DFT-LDA gives Al3Ga3N4P2 (space group P3m1) (remark: doubtful: it includes the strain energy of another functional's geometry) a ΔHf of -0.89 eV per atom.
DFT-LDA gives Fe3U2Ge (space group P63/mmc) (remark: doubtful: it includes the strain energy of another functional's geometry) a ΔHf of -0.36 eV per atom.
GGA-PBEsol gives AgInSe2 (space group Amm2) a ΔHf of -0.30 eV per atom. Measurements on AgInSe2 (I-42d) find a formation enthalpy of -241.8 kJ/mol.
GGA-PBEsol gives ZnNi9Si2 (space group P4/mmm) a ΔHf of -0.39 eV per atom.